First-principles data

Compound, Functional, Remark, Result, lab value
Fm-3m CdO(100) on I41/amd In2S3(001), r2SCAN+rVV10 with HSE06 band edges, -, valence offset (film less substrate) -0.45 eV; conduction offset (film less substrate) -1.50 eV, -
P-3m1 La2O3(0001) on P21 Te2O5(001), r2SCAN+rVV10 with HSE06 band edges, -, valence offset (film less substrate) 0.55 eV; conduction offset (film less substrate) 2.49 eV, -
Ge(110) (Fd-3m) grown on CuInSe2(110) (I-42d), r2SCAN+rVV10 with dielectric-dependent hybrid r2SCAN band edges, -, valence offset (film less substrate) 0.70 eV, "the interface of Ge with CuInSe2: valence band offset 0.48 eV (in size, amorphous Ge on fractured CuInSe2, staggered gaps, photoemission)"
Dy2O3(110) (Ia-3)/MgCN2(11-20) (R-3m) interface, r2SCAN+rVV10, -, work of separation 1.24 J/m²; shortest distance across 1.93 Å; interface dipole -0.58 eV, -
NaScO2(10-14) (R-3m) grown on Ba2ZnN2(001) (I4/mmm), r2SCAN+rVV10 with HSE06 band edges, -, valence offset (film less substrate) -2.89 eV; conduction offset (film less substrate) 1.72 eV, -
Gd3BiO3(100) (C2/m) grown on GaAs(110) (F-43m), r2SCAN+rVV10 with HSE06 band edges, 4f levels left out, valence offset (film less substrate) 1.37 eV; conduction offset (film less substrate) 0.68 eV, -
P6222 NbSi2(10-10) on P-43m Cu3VSe4(110), r2SCAN+rVV10 with HSE06 band edges, this method failed a lab check: a barrier's change between two metals on one substrate, electron barrier 0.77 eV; hole barrier 0.93 eV, -
I-42d AgInS2(101) on I-42d AgGaSe2(101), r2SCAN+rVV10, not checked against measurements, valence offset (film less substrate) -0.25 eV; conduction offset (film less substrate) -0.28 eV, -